The (120) surface of Mg2CdZnS4 (Pmn21) was studied in r²SCAN+rVV10, where its surface energy equals 0.65 J/m2.

K2 S7 Sb4 (C2/c, No. 15) was studied in r²SCAN+rVV10, where its magnetic moment equals 0.00 μB/atom.

Be1 Pd2 (I4/mmm, No. 139) was studied in DFT-PBEsol, where its mean energy of a set of vacancies equals 1.54 eV.

Within DFT-HSE06, Rb2 Sn1 Te5 (I4/mcm, No. 140) is found to have a calculated band gap of 1.09 eV.